When VNiRhZn (space group #99) is calculated with DFT-r2SCAN, the E_form is -0.33 eV/atom.
When Li2Zr(PO4)2 (space group #147) is calculated with DFT-r2SCAN, the E_form is -2.78 eV/atom.
We ran DFT-r2SCAN on LaYC4 (space group #12) and found that its E_form is -0.33 eV/atom.
When MgPtAgZn (space group #216) is calculated with DFT-r2SCAN, the E_form is -0.47 eV/atom.
We ran r2SCAN+rVV10 on La6Sn2AsSe3 (space group #12) and found that its E_form is -1.75 eV/atom.
When Mg5Zr (space group #2) is calculated with DFT-r2SCAN, the E_form is 0.04 eV/atom.
When C20H14N2O8 (space group #2) is calculated with r2SCAN+rVV10, the E_form is -0.29 eV/atom.
When Ba3YBi2O9 (space group #164) is calculated with DFT-r2SCAN, the E_form is -2.42 eV/atom.
We ran DFT-r2SCAN on Ti3Ni2Pd3 (space group #71) and found that its E_form is -0.49 eV/atom.
When CaLa2Zn4Si4 (space group #71) is calculated with DFT-r2SCAN, the E_form is -0.57 eV/atom.
When ordered In0.5Ga3.5Sn (space group #65) is calculated with DFT-r2SCAN, the E_form is 0.16 eV/atom.
We ran r2SCAN+rVV10 on InPuSn2Cl8 (space group P-1) and found that its E_form is -1.55 eV/atom.
When Cs2RbSnSb2 (space group #72) is calculated with r2SCAN+rVV10, the E_form is -0.50 eV/atom.
We ran DFT-r2SCAN on La2Au3Ga4Ge (space group #115) and found that its E_form is -0.72 eV/atom.
When Au2GeBi2 (space group P-1) is calculated with DFT-r2SCAN, the E_form is 0.09 eV/atom.
When Ti2PdCuGa2 (space group #187) is calculated with DFT-r2SCAN, the E_form is -0.51 eV/atom.